crystal & symmetry & case & functional & remark & result \\
\hline
Ge3 S2 Se1 & Ima2 & - & rev-vdW-DF2 & - & density of states within about 0.4 eV of the Fermi energy 0.091 states/eV per atom; ΔE$_{mix}$ vs. Amm2 GeS and Amm2 GeSe 2.213 meV atom⁻¹ \\
Gd1 Pd1 Sb1 & P6$_{3}$mc & (10$\bar{1}$0) surface plane, 15.8 Å thin film & HSE06 & - & total magnetic moment per atom 2.3 Bohr magnetons per atom \\
Al4 La1 & I4/mmm & neutral Al-site vacancy (4-fold site), La-rich limit, 25-atom supercell & HSE06 & doubtful: it includes the strain energy of another functional's geometry & defect formation enthalpy ΔH$_{f}$ 0.0 eV \\
Cd2 Mg1 Se1 Te2 & P3m1 & neutral interstitial H atom, 36-atom supercell & r2SCAN50 & - & calculated E$_{gap}$ (HOMO-LUMO) 2.216 eV; total magnetic moment per cell 1 μB; maximum local spin moment 0.102 μB \\
Gd1 Pd2 Si1 & Pnma & (001) surface plane, 8.3 Å thin film & r2SCAN & - & total magnetic moment per atom 1.8 Bohr magnetons per atom \\
P2S3 & Pmn21 & sheet, 2 layers & HSE12s & - & calculated minimum direct band gap 3.547 eV \\
Al1 Ba2 O6 Ta1 & R$\bar{3}$m & Al-site Cd (site 1 of 2), sublattice concentration 1/4 & r2SCAN & doubtful & substitution energy 6.7 eV \\
Cr3 Se8 & R$\bar{3}$ & neutral Se on the Cr site, 33-atom supercell & r2SCAN & - & density of states within about 0.4 eV of the Fermi energy 0.207 states/eV per atom; spin polarisation in the vicinity of the Fermi level -23.56 %; total magnetic moment per cell 20.11 μB; maximum local spin moment 3.039 μB \\
La2 Ni1 Pd1 Sb2 & P$\bar{6}$m2 & (11$\bar{2}$0) surface plane, 9.0 Å thin film & r2SCAN & - & ionization potential (IP) 3.9 eV \\
Ag2 La1 Zn2 & I4/mmm & (100) surface plane, 6.4 Å thin film & HSE06 & - & E$_{vac}$ − E$_{F}$ 3.4 eV \\
6H-perovskite NaBa$_{3}$Ru$_{2}$O$_{9}$ & - & Ru-site Sb, sublattice concentration 1/4 & r2SCAN & not the ground state; doubtful & substitution energy -1.2 eV \\
Ag2 Nb3 Se6 Te1 & Amm2 & (010) surface plane, 15.2 Å thin film & HSE06 & - & E$_{vac}$ − E$_{F}$ 4.2 eV \\
Co1 Ge4 Ni1 & Fmmm & neutral Ni-site vacancy, 24-atom simulation cell, with respect to the elemental phases & PET-OMat-S (machine-learned potential) & - & defect formation enthalpy ΔH$_{f}$ 0.6 eV \\
Br6 Cd1 Na2 Sn1 & R3 & neutral Br on the Na site (site 1 of 2), 30-atom supercell & PBE0 & - & calculated widest gap in the density of states around E$_{F}$ 3.077 eV; calculated E$_{gap}$ (HOMO-LUMO) 3.077 eV \\
Cu4 S1 Sn2 Te5 & P1 & - & LDA & - & density of states within about 0.4 eV of the Fermi energy 0.265 states/eV per atom \\
Ga1 Sb3 Sn1 Zn1 & Imm2 & (010) surface plane, 8.9 Å thin film & r2SCAN & - & calculated minimum direct band gap 0.244 eV \\
Sb1 Se1 & C2/m & sheet, 3-layer-thick film & HSE06+D3(BJ) & - & ionization potential (IP) 4.9 eV \\
Cl1 I1 Rb1 & P$\bar{1}$ & (100) surface plane, 4.6 Å thin film & r2SCAN & - & average nearest-neighbor distance ⟨d$_{NN}$⟩ 2.996 angstrom; slab thickness d between the centres of the outermost atoms 2.301 angstrom; separation of the closest pair of atoms 2.790 angstrom \\
Ru1 V8 & I4/mmm & (101) surface plane, 5.6 Å thin film & PBEsol & - & calculated bandgap 0.0 eV \\
Ir1 Pt1 Zr4 & P4/mcc & (101) surface plane, 4.2 Å thin film & HSE06 & doubtful: it includes the strain energy of another functional's geometry & γ$_{surf}$ 1.8 J/m2 \\
Cr2Pd5Pt & I4/mmm & - & PBEsol & not the ground state & volume per atom 14 Å^3/atom \\
Ba2CoNiGa4 & P-1 & - & r2SCAN & - & density of states within about 0.4 eV of the Fermi energy 0.648 states/eV per atom; ΔE$_{mix}$ vs. Cmcm BaNiGa$_{2}$ and Cmcm BaCoGa$_{2}$ -1.202 meV atom⁻¹ \\
Ag8 Y3 & C2/m & - & PBEsol & - & density of states within about 0.4 eV of the Fermi energy 0.475 states/eV per atom; G$_{VRH}$ 23.31 GPa; Young's modulus E in the Hill approximation 64.29 GPa; Poisson's ratio (Voigt–Reuss–Hill average) 0.379; longitudinal wave velocity of the polycrystalline aggregate 3.713 km/s; S-wave velocity of the polycrystalline material 1.639 km/s \\
BaPdGe3 & I4mm & (100) surface, 6.8 Å film & HSE06 & - & calculated bandgap 0.0 eV \\